Calculated properties

B2 TaRu
functional: AM05
reflectance at 589 nm: 49.64 %
refractive index at 589 nm: 4.385
extinction coefficient at 589 nm: 2.415
refractive index at 193 nm: 1.292
extinction coefficient at 193 nm: 3.227

RuRh₃Co₂ (P3m1)
functional: PBEsol
reflectance at 589 nm: 78.18 %
refractive index at 589 nm: 2.436
extinction coefficient at 589 nm: 5.731
refractive index at 193 nm: 0.876
extinction coefficient at 193 nm: 2.095

Mg₇MnO₈ (P4/mmm), under uniaxial strain of +1% in the [110] direction
functional: HSE06
reflectance at 589 nm: 6.162 %
refractive index at 589 nm: 1.660
extinction coefficient at 589 nm: 0.000
refractive index at 193 nm: 1.876
extinction coefficient at 193 nm: 0.040

TaRh (Pm-3m)
functional: LAK
reflectance at 589 nm: 27.26 %
refractive index at 589 nm: 1.514
extinction coefficient at 589 nm: 1.416
refractive index at 193 nm: 1.356
extinction coefficient at 193 nm: 3.049

In₂Ga₂PSb₃ (P4mm)
functional: PBEsol
remark: doubtful: the cells may differ in a second way, such as a distortion that only some of them made, so their differences needn't come from the stated change
reflectance at 589 nm: 69.20 %
refractive index at 589 nm: 2.908
extinction coefficient at 589 nm: 4.742
refractive index at 193 nm: 0.631
extinction coefficient at 193 nm: 2.248

Pt₂Si₃ (P6₃/mmc), under uniaxial strain of -0.5% in the [112̄0] direction
functional: PBEsol
reflectance at 589 nm: 47.81 %
refractive index at 589 nm: 2.989
extinction coefficient at 589 nm: 2.645
refractive index at 193 nm: 2.122
extinction coefficient at 193 nm: 2.049

CdSc₂SnO₆ (R3), under uniaxial strain of +1% in the [0001] direction
functional: HSE06+BSE
reflectance at 589 nm: 14.22 %
refractive index at 589 nm: 2.211

Nb₄InGaC₂ (P6̄m2)
functional: TPSS
reflectance at 589 nm: 48.95 %
refractive index at 589 nm: 3.898
extinction coefficient at 589 nm: 2.560
refractive index at 193 nm: 2.061
extinction coefficient at 193 nm: 2.729